Simulation summary

We ran HSE06 on Pb(SO4)F2 in P2_1/c, monoclinic and found that its calculated E_gap is 2.89 eV. When Cu2ZnGeTe4 in I-4 is calculated with r²SCAN+rVV10, the calculated E_gap is 0.00 eV. When Rb3GdLu2O6 in P63/mcm is calculated with r2SCAN (remark: the magnetic order is undecided), the max. atomic moment is 6.86 μB, the saturation magnetisation μ_0M_s is 0.41 T and the energetic preference for ferromagnetism over the lowest-lying alternative ordering is 0.0 meV per magnetic atom. We ran r²SCAN+rVV10 on Sr7Mg4Cd13As16 in P3m1, trigonal and found that its D_calc is 5.62 g/cm^3, its E_compound − E_competing phases is 18 meV atom⁻¹ and its cohesive energy per atom is 2.96 eV atom⁻¹. When YCu2O4 in C2/c, monoclinic is calculated with r²SCAN+U, with faces that a learned potential relaxed and DFT didn't, the nanoparticle formation energy ΔEf at a size of 5 nm, using slab models relaxed only with a machine-learned interatomic potential is -1.791 eV atom⁻¹. We ran r²SCAN+rVV10 on Mo3N5 in Cmcm, orthorhombic and found that its cell volume per atom is 11.9 A^3/atom. When Y2Nb2O7 in I41md is calculated with r2SCAN, the calculated E_gap is 0.26 eV. We ran r2SCAN on FeSi-type RhSn and found that its D_calc is 10.73 g/cm^3, its E_compound − E_competing phases is 26 meV atom⁻¹, its cohesive energy per atom is 4.77 eV atom⁻¹ and its N(EF) is 0.22 per eV per atom. We ran r²SCAN+rVV10 on LiCa2InAs2Te in C2/m, monoclinic and found that its D_calc is 4.49 g/cm^3, its E_compound − E_competing phases is -16 meV atom⁻¹ and its cohesive energy per atom is 3.68 eV atom⁻¹. We ran band alignment in G0W0 (on r²SCAN's bands) on Sr3BeO4(0001) in R-3c, rhombohedral (remark: about 1.4 eV less on a face of like energy) and found that its ionisation energy of the most stable surface (G₀W₀) is 5.65 eV and its G0W0 electron affinity is -0.02 eV. We ran RPBE on the (001) surface of Pd8GeTe in P-4 and found that its RPBE ΔE_ads(*H) is -0.34 eV. When BaSc22C17 in P-1 is calculated with r2SCAN, the cell volume per atom is 15.8 A^3/atom. When Pt3GaSi5(101) in Imm2, orthorhombic is calculated with r2SCAN, the surface energy per unit area is 0.94 J m⁻². We ran the study of adsorption in HSE06 (starting from r²SCAN's structures) on the (100) surface of HgHfO3 in P21/m and found that its HSE06 adsorption energy of OH is 2.34 eV. We ran r2SCAN on Nb4CN3 in P-6m2 and found that its cell volume per atom is 11.0 A^3/atom. We ran r2SCAN on a neutral indium monovacancy in In2Ti4N3 in R-3m, rhombohedral and found that its M_tot(with vacancy) − M_tot(pristine) is 0.00 μB. When KNb3Mo2O14(0001) in R-3m, rhombohedral (slab: large) is calculated with the study of adsorption in HSE06+D4 (starting from r²SCAN's structures), the energy of adsorption of OH from the D4-corrected HSE06 hybrid functional is 2.49 eV. When PtW7F48 in Pm is calculated with HSE06, the calculated E_gap is 1.60 eV. We ran GW (G₀W₀@r²SCAN) on Be3TeSe2 in Cmc21 (start: r²SCAN) and found that its calculated E_gap is 4.25 eV. When α-trigermanium tetranitride is calculated with r²SCAN+rVV10, the cell volume per atom is 12.3 A^3/atom. We ran r²SCAN+rVV10 on KBa2MgMn4As5 in P4mm, tetragonal and found that its rigidity modulus is 27 GPa and its E-modulus is 68 GPa. We ran r²SCAN+rVV10 on NaSbO2(OH)2 in P21/c and found that its cell volume per atom is 10.0 A^3/atom. When SrHfO3 (strontium hafnium oxide) in Pnma, orthorhombic is calculated with HSE06, the cell volume per atom is 13.7 A^3/atom. We ran r²SCAN+rVV10 on OsGe2 (osmium digermanide) in Cmce, orthorhombic and found that its bulk elastic modulus is 172 GPa. When Li3IrPd4Cd4In4 in P4/mmm, tetragonal is calculated with r²SCAN+rVV10, the magnetic moment per atom is 0.00 μB per atom. We ran r2SCAN on Mg3Pt6Ga2Pb in I4/mmm and found that its magnetic moment per atom is 0.00 μB per atom. When Zr3Ir3SiB2(20-21) in P-62m, hexagonal is calculated with r2SCAN, the surface energy per unit area is 2.24 J m⁻². When Ba3In(BO3)3(4-3-11) in R-3, rhombohedral is calculated with r2SCAN (remark: may be polar), the surface energy per unit area is 0.99 J m⁻². When calcium replacing yttrium in Li2Y14IrO14I7Br12 in P-1, triclinic is calculated with the study of a defect (r²SCAN, along one configuration coordinate), the width of the acceptor-related luminescence band at room temperature is 0.39 eV and the defect electron-phonon coupling strength (Huang-Rhys S) is 23.1. When SrPbTi2O6 in I4mm, tetragonal is calculated with r2SCAN, the calculated E_gap is 2.35 eV. Measurements on Pb0.5Sr0.5TiO3 (alloy) find an optical gap of 3.55 eV (film). When pyrite-type PtBi2 in Pa-3 is calculated with r²SCAN+rVV10, the average vacancy-set energy is 1.94 eV. We ran HSE06 on La2BiTaO7 in Cmcm, orthorhombic and found that its calculated E_gap is 3.54 eV.